DFT results

BaCuSF, (100) film, about 8 Å thick, with Br for the outermost F; GGA-PBEsol; E_vac − E_VBM 4.8 eV
Fe₄RhPd₄ (I4/mmm), neutral Pd antisite on the Fe site, 27-atom cell; r2SCAN meta-GGA; DOS within ~0.4 eV of EF 0.652 states/eV per atom; spin polarization P close to the Fermi level -54.17 %; cell spin magnetic moment 42.46 μ_B; maximum site-projected spin moment 3.360 μ_B
TiSnS₃Se (Pm); rev-vdW-DF2; heat of formation -0.9 eV/atom
copper iron selenide (P4̄2m), substitutional Pt impurity at the Cu site (6-fold site), 1 in 8; HSE06 hybrid DFT (remark: doubtful); maximum site-projected spin moment 3.615 μ_B
Pd₃AuP₈ (R3̄); r2SCAN meta-GGA; DOS within ~0.4 eV of EF 0.351 states/eV per atom
In₃GaAl₂N₆ (R3), substitutional Si impurity at the Ga site, 1 in 4; HSE06 hybrid DFT; substitution energy E_sub 0.1 eV
Sr3CaRh8 (Cm), neutral Rh vacancy (site 2 of 4), 36-atom cell; r2SCAN+D3(BJ) (remark: doubtful: the average over energy may be far from the value at the Fermi level itself, and can even change the other way); DOS within ~0.4 eV of EF 0.965 states/eV per atom
ScPdIn₂ (C2/m), substitutional Sn impurity at the In site (12-fold site), 1 in 16; r2SCAN+rVV10; DOS within ~0.4 eV of EF 0.525 states/eV per atom
Ga₄B₄P₅TeSb₂ (P1), middle pair; HSE06 hybrid DFT (remark: doubtful: it includes the strain energy of another functional's geometry); defect pairing energy (negative when pairing is favourable) 0.249 eV
FeZn (P4/mmm); r2SCAN+rVV10; calculated band gap 0.0 eV
L12 FePd₃, substitutional Si impurity at the Pd site, 1 in 24; GGA-PBEsol (remark: doubtful); cell spin magnetic moment 32.91 μ_B
IrSn₂ (Fm3̄m), substitutional Co impurity at the Ir site, 1 in 8; mBEEF (remark: doubtful: it includes the strain energy of another functional's geometry); substitution energy E_sub 0.9 eV